Calculated properties

monoclinic Na3CeCl7 (Cm, monoclinic) / r2SCAN+rVV10 / ΔH$_{f}$ -2.2 eV atom⁻¹
Ti2Ta3B6 (Cmmm) / r²SCAN / R(450 nm) 45 % / R(550 nm) 49 % / R(633 nm) 51 % / R(650 nm) 52 %
Rb$_{2}$NaIrH$_{6}$ (Fm-3m) / r2SCAN shifted to the HSE06 gap + SOC / RI (long-wavelength limit) 1.84 / clamped-ion dielectric permittivity ε(∞) 3.39 / index of refraction n for 589 nm light 1.89 / Abbe number V$_{d}$ 25 / photon energy at which the direct absorption coefficient reaches 1 μm⁻¹ 4.47 eV / calculated blueshift of the absorption onset from the bandgap 1.27 eV
Y$_{3}$Rh$_{8}$Sn (R3m) / r²SCAN / lightness (L*) 85 / a* value 1 / CIELAB b* 9 / chroma in the CIE L*a*b* colour space 10